Calculated properties

the gas-phase reaction HfF4(NHMe2) → HfF4 + HNMe2 / PBE0-D3(BJ) / r(Hf-N), leaving ligand, reactant geometry: 2.413 Å / sum of Wiberg-Mayer bond orders to the leaving ligand: 0.31 / compliance-based force constant of the bond that breaks: 91 N/m / QTAIM charge of the leaving ligand in the reactant: 0.10 e / De to unrelaxed fragments: 146 kJ/mol
clean (0001) surface of ruthenium, dicarbonyl(cyclopentadienyl)cobalt adsorbed on a full inhibitor layer of aniline (bound by aniline → C6H6N* + ½ H2; 1.9 per nm²), less one molecule per cell,, 1.57 nm² periodic slab model / transition-state theory on optB88-vdW//r2SCAN+rVV10 (remark: not checked against measurements; with estimated vibrations) / Ea(molecular desorption, 250 °C) in the Arrhenius rate law: 3.27 eV / log10 k_des (k_des in s⁻¹) for desorption of the intact molecule at 150 °C: -20.4 / log10 k_des (k_des in s⁻¹) for desorption of the intact molecule at 250 °C: -12.9 / log10 k_des (k_des in s⁻¹) for desorption of the intact molecule at 350 °C: -7.9
H2O(a) + F(a) → HF(a) + OH(a) on θ-CuAl2(001) (Al-terminated) / harmonic transition-state theory on optB88-vdW//rev-vdW-DF2 (remark: the same calculation in rev-vdW-DF2 missed its lab check on barriers; a lower minimum lies just before the saddle) / log10(kf/s⁻¹) at 200 °C, per site at unit coverages: 6.3 / log10(kf/s⁻¹) at 300 °C, per site at unit coverages: 7.6 / log10(kf/s⁻¹) at 400 °C, per site at unit coverages: 8.5
[Al(H2O)6]³⁺(aq) + NCS⁻(aq) ⇌ [Al(NCS)(H2O)5]²⁺(aq) + H2O, ligand, in any protonation state: thiocyanate / DLPNO-CCSD(T)/CBS//B3LYP-D4 plus ωB97M-V/SMD solvation with no outer waters (remark: the same calculation in ωB97M-V/SMD missed its lab check; the method's mean absolute error on like measurements is 9.5 log units) / log K for binding at 25 °C: 6.6
amorphous Si30B8O72 (borosilicate glass, 4 B : 15 Si), reaction Si-O + HF → Si-F + H-O of one molecule with one Si-O bond, one site selected for a low-lying product, d(Si–O) = 1.63 Å, ∠Si–O–B = 137°, attacked Si with 4 O neighbors, leaving O with 1 B and 1 Si / r2SCAN+rVV10 (remark: not checked against measurements; the glass is a bond-switching model) / energy of the pre-reaction complex relative to the gas-phase molecule and the bare glass: -0.31 eV
titanium nitride [Fm-3m, #225], substitutional Ta on the Ti site / PBEsol on r2SCAN geometries (remark: not checked against measurements) / dissolution energy of Ta with elemental bulk Ta and Ti as reference states: 1.51 eV
amorphous In-Ga-O with In:Ga = 1:1, O atom (neighbours Ga at 1.88 Å (which has 5 O), Ga at 1.89 Å (4 O), In at 2.17 Å (5 O)), pristine, quenched model 1 / r2SCAN ΔSCF (remark: not checked against measurements; a learned potential made the glass) / XPS chemical shift ΔEb of the O 1s level relative to its mean in the defect-free film: -0.01 eV
a-Al2O3 on a-InGaZnO4, In atom (bonded to 3 O at 2.11 to 2.31 Å and 1 Al at 2.87 Å; 2.0 Å from the defect's centre; 0.9 Å into the amorphous InGaZnO4 from the interface) at an O vacancy (charge 0; 0.4 Å into the amorphous Al2O3 from the interface) in a stack / r2SCAN ΔSCF on HSE06 geometries (remark: atoms' shifts narrowly missed their lab check; one small model of the interface; includes a wider rearrangement of the stack) / defect-induced shift in the In 3d binding energy of the same atom: -0.86 eV
180° domain wall on (010) in polar orthorhombic (Pca21) Hf0.875Ce0.125O2, tetragonal distortion pattern preserved across the wall, polar layers aligned, single random configuration of 216 sites / r2SCAN on r2SCAN+rVV10 geometries (remark: not checked against measurements) / EDW: 286 mJ/m² / mean barrier for the wall to move one step, held flat (with oxygen staying in its cation tetrahedron): 40 mJ/m²
Cl substituting for Ru at the coincidence interface of RuAl(110) with Si-terminated 3C-SiC(111), most stable site, one solute atom per 1.64 nm², matched at 13:20 surface cells, rotated by 16.1°, SiC strained by 0.8% and -1.3% / r2SCAN (remark: an idealized interface, with no sites tried inside the SiC; the host has moments that may be an artifact) / closest Cl-Si separation at the solute atom: 2.12 Å / closest Cl-Ru separation at the solute atom: 2.41 Å / closest Cl-Al separation at the solute atom: 2.47 Å / Bader charge of the Cl solute: -0.96 e / μ_Hirshfeld(Cl solute): 0.00 μ_B / Voronoi polyhedral volume of the Cl solute atom: 16.7 Å3
Au cluster of 2 atoms on the hydroxylated α-Al2O3(0001) surface, with 15.3 bridging OH per nm², most stable structure that is 3D or stands on the surface / r2SCAN+rVV10 / d_min(Au-Au) in the cluster: 2.47 Å / shortest bond length to surface O: 2.13 Å / qB(cluster): -0.15 e / total Hirshfeld spin moment of the cluster: 0.0 μ_B / adhesion energy of the cluster to the support, without cluster relaxation energy (positive = attractive): 1.71 eV
α-cristobalite SiO2(101) with 4.9 single silanols per nm², reaction O-BCl2* + NH3 → O-BCl(NH2)* + HCl (co-reactant's ligand exchange; following O-H* + BCl3 → O-BCl2* + HCl; the grafted B is bonded to one O of the surface), 1.63 nm² cell / r2SCAN+rVV10 (remark: this method missed its lab check on barriers; other bonds change too) / ΔE‡_overall, largest rise from any state to a subsequent one, desorption step included: 1.21 eV